First-principles data

According to HSE06+D3, C10H34N4Li2O22P4 (space group P-1) has a theoretical Eg^dir of 5.715 eV and a directionally averaged hole effective mass (harmonic mean) of 5.292 m_e.
According to r2SCAN+rVV10, Pb3In2O6 (space group I4/mmm) (remark: doubtful: it includes the strain energy of another functional's geometry) has an E_form of -1.4 eV per atom.